Task: estimate the r2SCAN meta-GGA result for Al on Si's site in a stack of amorphous SiO2 between TaN(001) electrodes with 4.0 more O per nm² (interface #1, 9.5 Å from the electrode's outermost atomic layer, in amorphous SiO2, CN = 4 (O), 8.0×10¹³/cm²) (remark: one site in one model; includes another atom's leaving its site; includes a wider rearrangement of the stack; a lone defect's would differ; not checked against measurements).
Answer: formation energy at the electrode's Fermi level (against fcc Al and Si) -0.09 eV

Task: estimate the r2SCAN+rVV10 result for an isolated slab with 8 metal-atom layers built from bulk antipolar Pbca Hf0.5Zr0.5O2 in the (011) orientation (indices based on a 10.0 × 5.2 × 5.1 Å unit cell, layered Hf/Zr ordering, bare surfaces) (remark: the same calculation in HSE06 missed its lab check; the k-mesh can miss a band edge).
Answer: bulk-referenced IP of the surface with the higher vacuum energy 6.94 eV and depth of the bulk valence band maximum below the lower of the two surface vacuum levels 6.88 eV

Q: What does PBEsol on HSE06 geometries give for a complex of an O-for-As substitution and a missing Ga atom in gallium monoarsenide (GaAs) (charge state -1, total spin 1/2, point group approx. Cs)?
A: The total spin-up minus spin-down population of the As atoms is 0.81 electrons, the total spin-up minus spin-down population of the Ga atoms is 0.19 electrons and the total spin-up minus spin-down population of the O atoms is 0.00 electrons.

Task: estimate the CCSD(T)//ωB97X-D3(BJ) result for the gas-phase dissociative electron attachment e⁻ + LaS → La⁻ + S (remark: not checked against measurements; an atom's spin-orbit lowering may be too small).
Answer: thermochemical threshold Eth(0 K) 5.30 eV

Q: What does HSE06 on r2SCAN+rVV10 geometries give for the 180° domain wall on (100) in tetragonal PbTi0.500Zr0.500O3 (one random arrangement of 180 sites) (remark: not checked against measurements; the walls aren't all flat)?
A: The domain wall formation energy (DWE) is 133 mJ/m².

Q: What does LAK on r2SCAN geometries give for a Zn atom (with a share of the trapped electrons; neighbours O at 1.94 and 2.06 Å; nearest metal Zn at 2.50 Å; 1.07 Å from the defect) at an O vacancy holding one H (charge -1; as H on metal; the missing O was bonded to 4 Zn; nearest metals Zn at 1.1 Å, Zn at 1.6 Å, Zn at 2.2 Å, Zn at 3.2 Å and Zn at 3.3 Å) in a-InGaZnO (In:Ga:Zn = 1:1:4) (remark: such values missed their lab check; a learned potential made the glass; metals trap two of the electrons, and in HSE06 such forms are almost never as stable as charge +1; includes a lasting rearrangement of the glass)?
A: The QCC C_Q for Zn-67 is 40.6 MHz and the ηQ is 0.68.

Task: estimate the r2SCAN+rVV10 result for wurtzite GaN with Zn on 8.33% of the cation sites and Ti on 8.33% of the cation sites ((0001) film at -2% biaxial strain, one quasi-random Ga40Zn4Ti4N48 cell).
Answer: cell volume normalised by the number of cation sites 22.23 Å3, c/a axial ratio 1.672, average internal parameter u 0.3722 and in-plane film stress, averaged over the two in-plane directions (tensile > 0) -8.9 GPa

Q: What does HSE06 hybrid DFT give for a substitutional Mg impurity in elemental silicon (Si) (charge +1, spin 3/2, about Td symmetry, nucleus: Si with 4 Si at 2.35 to 2.36 Å, 5.93 Å from the atom with the most spin, mean of 12 alike) (remark: the isotropic part lacks core polarization)?
A: The smallest-magnitude principal value of the ²⁹Si hyperfine tensor is -2.56 MHz, the median-magnitude eigenvalue of A(²⁹Si) is -2.64 MHz and the ²⁹Si A-tensor eigenvalue of greatest magnitude is -7.80 MHz.

Q: What does LAK on r2SCAN geometries give for an O atom (bonded to 2 In and 2 Zn; 2.89 Å from the defect) at an O vacancy (charge 0; the missing O was bonded to 2 In, 1 Ga and 1 Zn; nearest metals Zn at 1.8 Å, Ga at 1.9 Å, In at 2.6 Å, In at 2.6 Å and Ga at 3.3 Å) in amorphous InGaZnO4 of low density (4.75 g/cm³) (remark: such values missed their lab check; a learned potential made the glass)?
A: The ¹⁷O quadrupole coupling C_Q (eQV_zz/h) is -2.74 MHz.

Q: What does r2SCAN ΔSCF on r2SCAN+rVV10 geometries give for an O atom (in C6H15O3Si; bonded to C and Si; accepting an H bond from O; one of 3 alike) of the adsorbed product of the step O-H* + Si(OEt)4 → O-Si(OEt)3* + EtOH on hydroxylated α-Al2O3(0001) slab carrying 15.3 bridging OH groups per square nanometer of surface (areal coverage of 0.73 per square nanometer) (remark: its lab check passed, but had no case like this; the product may have lower forms)?
A: The O 1s XPS peak position on a binding-energy scale zeroed at the adsorbate-free surface's vacuum level and calibrated with one measured line is 536.85 eV, the O 1s relative binding energy (substrate line set to zero) is 2.61 eV, the initial-state part of BE(O 1s) − BE(substrate O 1s) is 2.04 eV and the O 1s XPS shift due to final-state effects, measured from the substrate's own peak is 0.57 eV.

Q: What does r2SCAN meta-GGA give for an O atom (bonded to 1 In and 2 Ga at 1.86 to 2.19 Å) in amorphous In-Ga oxide (In:Ga = 1:1) (defect-free, quenched sample 1) (remark: such values missed their lab check; a learned potential made the glass)?
A: The ¹⁷O quadrupole coupling C_Q (eQV_zz/h) is 5.18 MHz and the ηQ is 0.32.

Task: estimate the RPBE//rev-vdW-DF2 result for the reaction CF3C(O)CC(CF3)O* → CF2C(O)CC(CF3)O* + F* on Ir(211) (remark: not checked against measurements).
Answer: ΔrE for separately adsorbed species -0.15 eV

Task: estimate the r2SCAN+rVV10//rev-vdW-DF2 result for *HCOOH → *HCOO + *H on CH3C*-precovered Rh(111), 4.0 CH3C* nm⁻² (in-plane cell area 1.01 nm²) (remark: not checked against measurements; the slab's lower magnetic state isn't used).
Answer: ΔrE for separately adsorbed species -0.80 eV

Q: What does B2GP-PLYP-D3(BJ)//ωB97X-D3(BJ) give for gaseous Ta(NtBu)(NH2) (name: amido(tert-butylimido)tantalum) (remark: not checked against measurements; spin-contaminated)?
A: The IE_v is 6.20 eV, the adiabatic ionization potential is 6.11 eV, the vertical electron affinity EA_v is 0.49 eV and the adiabatic electron affinity is 0.77 eV.

Task: estimate the RPBE on rescaled PBEsol geometries result for the step along the [0-11] direction, of the type produced by an offcut toward (100), on the (211)-oriented surface of cubic molybdenum (Mo) (No. 229) (non-reconstructed, one atomic layer in height) (remark: the same calculation in r2SCAN+rVV10 missed its lab check; depends on the convention for the terraces' area, here their perpendicular projection).
Answer: isolated-step energy per unit length (extrapolated from terrace widths of 4.5 to 15.4 Å) 94.4 meV/Å

Q: What does ωB97M-V/SMD//B3LYP-D4 give for the aqueous cleavage of the Si-C bond of Si(CH2SiH3)(OH)2-CH2SiH3 (a cluster model of SiC or SiCO) by water (helped by H2PO4⁻) (3 further explicit waters, etchant at 1 mol/L, dissociative path) (remark: this method missed its lab check)?
A: The Gibbs energy change ΔG for forming the prereaction complex from the separated reactants at 25 °C is 12.5 kJ mol⁻¹, the Gibbs energy of the first transition state relative to the separated reactants (Si-C breaks and 2 H transfers, 25 °C) is 156.8 kJ/mol, the G_rel of the intermediate (bond cleaved without replacement, T = 25 °C, isolated reactants as zero) is 111.0 kJ mol⁻¹ and the Gibbs free energy of the product complex relative to the separated reactants at 25 °C is -74.7 kJ mol⁻¹.